Q: What does DFT (r2SCAN) give for the (100) facet of RhNiMg₂As₂ (space group #115) (non-spin-polarized) (remark: perhaps lowered by a distortion)?
A: The surface energy σ is 0.93 J/m2.

Q: What does hybrid DFT (HSE06) give for In₃LuO₆ (space group #148)?
A: The calculated VBM–CBM gap is 3.41 eV.

Q: What does DFT (r2SCAN) give for zinc-blende MgS?
A: The magnetic moment per atom is 0.00 μB/atom.

Q: What does hybrid DFT (HSE06) give for Al₂₀Ga₆NiNa₂O₄₁ (space group #12)?
A: The calculated VBM–CBM gap is 4.38 eV.

Task: estimate the DFT (r2SCAN) result for TiTaC2 (space group R-3m).
Answer: mass per unit volume 9.86 g/cm³, energy relative to the most stable decomposition products 10 meV/atom, atomisation energy per atom 7.86 eV atom⁻¹ and total density of states (TDOS) at EF 0.28 per eV per atom

Q: What does r2SCAN+rVV10 give for the (112̄0) facet of AlIn₄As₅ (space group #160)?
A: The surface energy σ is 0.71 J/m2.

Q: What does DFT (LDA) give for MoTe (space group #176)?
A: The shear modulus of elasticity is 8 GPa and the modulus of elasticity in tension is 20 GPa.

Task: estimate the DFT (r2SCAN) result for CaMnB₂O₆ (space group #167).
Answer: maximum local magnetic moment 2.54 μB, μ0M 0.00 T and lowest energy among non-FM spin configurations, referenced to FM -1 meV per magnetic atom

Q: What does DFT (r2SCAN) give for ZrOSe (space group #129)?
A: The shear modulus of elasticity is 79 GPa and the modulus of elasticity in tension is 202 GPa.

Experiment gives Hf3AlN (phase not stated) a shear modulus of 100 GPa (ceramic) and a Young's modulus of 246 GPa (ceramic).
Task: estimate the DFT (r2SCAN) result for Hf3AlN (space group Cmcm).
Answer: shear modulus of elasticity 108 GPa and modulus of elasticity in tension 264 GPa

Task: estimate the DFT (r2SCAN) result for V3Ge5As (space group C2).
Answer: ΔEf -0.12 eV atom⁻¹

Q: What does derived from HSE06, and from the study of doping limits (r2SCAN, against HSE06's band edges) give for Cu3Mg2In3Si4S16 (space group P-4)?
A: The energy difference between the n-type and p-type doping limits is 0.94 eV.

Q: What does DFT-PBEsol give for YLaO₂ (space group #166)?
A: The volume per atom is 20.3 Å^3/atom.

Task: estimate the r2SCAN+U result for La23GdCu7AuO48 (space group P1).
Answer: shear modulus of elasticity 52 GPa and modulus of elasticity in tension 136 GPa

Q: What does DFT (r2SCAN) give for ZnCuLaBaSi₂ (space group #156)?
A: The bulk modulus B is 63 GPa.

Q: What does r2SCAN+rVV10 give for the (0001) facet of CdOHF (space group #164)?
A: The ionization potential (semilocal DFT) is 8.25 eV and the electron affinity at the semilocal level is 5.58 eV.

Q: What does HSE06, as a correction to r2SCAN+rVV10 give for the (010) facet of CdLi₂SiSe₄ (space group #31) (atoms: as cut, against: water)?
A: The ionization potential from the HSE06 hybrid functional is 5.82 eV and the depth of the HSE06 conduction band minimum below the vacuum level is 2.65 eV.

Task: estimate the DFT (r2SCAN) result for GaScSrGeO₆ (space group #14).
Answer: bulk modulus B 116 GPa

Task: estimate the hybrid DFT (HSE06) result for Mo₄Cu₂Sr₃O₁₆ (space group #2).
Answer: magnetic moment per atom 0.00 μB/atom

Task: estimate the r2SCAN+rVV10 result for Ba9La2S12 (space group C2/m).
Answer: calculated VBM–CBM gap 2.56 eV

Q: What does DFT (r2SCAN) give for Zn₄OsRu₃Ni₂₄ (space group #123)?
A: The bulk modulus B is 205 GPa.

Q: What does DFT (r2SCAN) give for Sn₃Pt₄Tb₆ (space group #140)?
A: The ΔEf is -1.13 eV atom⁻¹.

Task: estimate the r2SCAN+rVV10 result for In₂Ba₆O (space group #12) (remark: the magnetic order is undecided).
Answer: magnetic moment per atom 0.11 μB/atom

Task: estimate the r2SCAN+rVV10 result for AlMgCuRb₂Te₄ (space group #21).
Answer: shear modulus of elasticity 12 GPa and modulus of elasticity in tension 31 GPa